DFT results

Task: estimate the rev-vdW-DF2 result for the dissociation step *SiH2CH3 → *CH3 + *SiH2 on the (110) facet of Mo (remark: this method missed its lab check).
Answer: energy barrier for the surface reaction from the adsorbed initial state 1.03 eV

Q: What does optB88-vdW//rev-vdW-DF2 give for the elementary step CHCHCHCCCHO* + * → CCHCHCCCHO* + H* on Rh(211) (remark: the same calculation in rev-vdW-DF2 missed its lab check)?
A: The energy barrier for the surface reaction from the adsorbed initial state is 0.50 eV.

Q: What does rev-vdW-DF2 give for the elementary step PFO* + * → PF* + O* on Ru(0001) (remark: this method missed its lab check)?
A: The energy barrier for the surface reaction from the adsorbed initial state is 0.96 eV.

Task: estimate the RPBE//rev-vdW-DF2 result for ring opening of adsorbed cyclo[CCHCHCHCH] to CHCHCHCHC* on Ir(111).
Answer: energy barrier for the surface reaction from the adsorbed initial state 0.90 eV